Simulation summary

Within transition-state theory on optB88-vdW//r2SCAN+rVV10, the reaction O-H* + LaCp3 → O-La(C5H5)2* + CpH (LaCp3 = tris(cyclopentadienyl)lanthanum) at a full inhibitor layer of aniline (bound by aniline + OH* → C6H6N* + H2O; 4.2 per nm²) on amorphous HfO2 surface with an OH density of 6.7 nm⁻² (1.19 nm² slab cell, gas phase at 10 Pa) (remark: not checked against measurements; a surface atom is drawn up, over an unknown barrier; an unconfirmed saddle; one patch of a glass that a learned potential made; with estimated vibrations) is found to have a log10[k(250 °C)/s⁻¹] for the adsorbed precursor state reacting of -12.1.